Simulation summary

* fluorinated monoclinic HfO2(001), with 7.6 bridging F per nm², surface O atom (bonded to 2 Hf, and to Si of the adsorbate; 0.1 Å below the adsorbate-free surface's top heavy atom) beside reacted trisilylamine (split into H6NSi2 (on Hf) and SiH3 (on O)), coverage 0.95 per nm²: PBEsol ΔSCF on r2SCAN+rVV10 geometries (remark: its lab check passed, but had no case like this; one of several forms of this termination; the surface is metastable, as it has a lower form; other products may be lower) O 1s core ionization energy (relative to the vacuum level of the surface with no adsorbate, calibrated using one experimental peak) 537.55 eV, XPS chemical shift of O 1s from the substrate component 1.03 eV
* α-cristobalite SiO2(101) with 4.9 single silanols per nm², O atom (in a molecule with no bond to the surface; bonded to C and Si; accepting an H bond from O; one of 2 alike) of intact adsorbed SiHMe(OEt)2, coverage 0.61 per nm²: HSE06 ΔSCF on r2SCAN+rVV10 geometries (remark: its lab check passed, but had no case like this) O 1s core ionization energy (relative to the vacuum level of the surface with no adsorbate, calibrated using one experimental peak) 538.17 eV, XPS chemical shift of O 1s from the substrate component 0.22 eV
* (0001)-oriented α-Al2O3 with its surface hydroxylated to 15.3 bridging OH per nm², O atom (bonded to C and Al; accepting an H bond from O; one of 3 alike) of intact adsorbed Al(OiPr)3, θ = 0.73 nm⁻²: r2SCAN ΔSCF on r2SCAN+rVV10 geometries (remark: its lab check passed, but had no case like this) O 1s core ionization energy (relative to the vacuum level of the surface with no adsorbate, calibrated using one experimental peak) 535.58 eV, XPS chemical shift of O 1s from the substrate component 1.34 eV, initial-state component of the O 1s binding energy shift with respect to the substrate line 0.96 eV, screening component of the substrate-referenced oxygen 1s binding-energy shift 0.38 eV
* fluorinated rutile-type TiO2(110) with 5.2 F/nm² in on-top sites and 5.2 F/nm² in bridge sites, O atom (bonded to H and C, and to Ti of the surface; donating an H bond to F) of intact adsorbed MeOH, θ = 0.87 nm⁻²: PBEsol ΔSCF on r2SCAN+rVV10 geometries (remark: its lab check passed, but had no case like this; one of several forms of this termination; the surface is metastable, as it has a lower form) O 1s core ionization energy (relative to the vacuum level of the surface with no adsorbate, calibrated using one experimental peak) 539.60 eV, XPS chemical shift of O 1s from the substrate component 2.55 eV
* clean monoclinic ZrO2(-111) slab, surface O atom (bonded to 2 Zr, and to Si of the adsorbate; 0.1 Å above the adsorbate-free surface's top heavy atom) beside intact adsorbed SiH2Cl2, θ = 0.75 nm⁻²: r2SCAN ΔSCF on r2SCAN+rVV10 geometries (remark: its lab check passed, but had no case like this; at best metastable, as a reacted form is lower) O 1s core ionization energy (relative to the vacuum level of the surface with no adsorbate, calibrated using one experimental peak) 535.83 eV, XPS chemical shift of O 1s from the substrate component 0.68 eV, initial-state component of the O 1s binding energy shift with respect to the substrate line 0.04 eV, screening component of the substrate-referenced oxygen 1s binding-energy shift 0.64 eV